{"compound": "TaBO4 (tantalum orthoborate)", "space_group": "#141", "method": "r²SCAN", "rise of pressure for each kelvin at fixed volume and 300 K by r2SCAN [MPa/K]": 2.63}
{"compound": "Ti3Ir2Si3", "space_group": "#63", "method": "r²SCAN", "volume [Å³/atom]": 14.8}